* amorphous Ga-Zn mixed oxide with a molar Ga-to-Zn ratio of 5:1, Ga atom (bonded to 4 O; 3.92 Å from the defect) at an O vacancy (charge +2; the missing O was bonded to 3 Ga; nearest metals Ga at 2.2 Å, Ga at 2.3 Å, Ga at 2.4 Å, Ga at 2.9 Å and Ga at 3.3 Å): r²SCAN (remark: such values missed their lab check; a learned potential made the glass) quadrupole coupling C_Q of ⁷¹Ga 26.9 MHz, field-gradient asymmetry η 0.07
* unmodified TiN (100) surface, ordered monolayer of the phosphonic acid C7H9O3P (R-PO(OH)2 → RPO3H* + ½ H2, R = benzyl), 3.2 molecules per nm², 2 per cell: BEEF-vdW on rev-vdW-DF2 geometries (remark: this kind of calculation missed its lab check; such changes were mostly too negative) change in work function on coating 0.57 eV
* rutile-phase TiO2 in which, per 12 formula units, Sb occupies 4 of the Ti sites and 1 Ti site is left empty, lowest arrangement found, stress-free, space group Pmm2, the ideal rutile cell's axes a ≤ b, single domain at 0 K and fixed strain: GGA-PBEsol (remark: the same calculation in r2SCAN+rVV10 missed its lab check; the rutile cell can't hold a distortion that may lower it; the cell is polar, so this may be a frozen ferroelectric's response; its symmetry isn't settled; undoped rutile TiO2 comes out much too soft) permittivity between fields of ±1 MV/cm (along b) 95.2, polarization induced by 1 MV/cm (along b) 8.34 μC/cm², energy density stored at 1 MV/cm (along b) 2.98 J/cm³
* Al(dmap) adsorbed on Al/Cu-terminated θ-CuAl2(101), dmap: 1-dimethylamino-2-propoxide: rev-vdW-DF2 (remark: this method missed its lab check) formation energy (against Al(s), CH4(g), H2O(g), NH3(g) and H2(g)) 2.03 eV